DFT results

SevenNet-l3i5 (machine-learned potential) run on Ti2Rh2Co2ZnAl [P-4m2], P-4m2 order with 33% unlike pairs finished: total energy minus that of the P-4m2 configuration in which 100% of pairs are unlike = 85.09 meV per atom
MACE-MPA-0 (machine-learned potential) run on In2Cu2Ni2TiHf [P-4m2, no. 115], P-4m2-ordered, unlike-pair fraction 67% finished: total energy minus that of the P-4m2 configuration in which 100% of pairs are unlike = 152.7 meV per atom
MS2 run on ZrTiFe2Ir2Ga2 [I222] (remark: doubtful: it includes the strain energy of another functional's geometry) finished: total energy minus that of the P-4m2 configuration in which 100% of pairs are unlike = 103.3 meV per atom
r2SCAN run on Al2CuCo2IrMn2 [I222, no. 23] (remark: doubtful: it includes the strain energy of another functional's geometry) finished: total energy minus that of the P-4m2 configuration in which 100% of pairs are unlike = -0.835 meV per atom
r2SCAN run on Ti2FeIr2CuGa2 [P-4m2], P-4m2 order with 67% unlike pairs (remark: doubtful: it includes the strain energy of another functional's geometry) finished: total energy minus that of the P-4m2 configuration in which 100% of pairs are unlike = 20.42 meV per atom